First-principles data

When the (100) surface of Ag2SrGeSi [I4mm] (film 4.4 angstroms in thickness) is calculated with vdW-DF2, the work function Φ is 3.72 eV.

When a neutral V_Cu center (site 2 of 2) in ordered Cu3In0.5Ga0.5 [P-6m2] (24-site supercell, all Δμ = 0 relative to the elemental phases) is calculated with GGA-PBEsol, the energy of formation is 0.69 eV.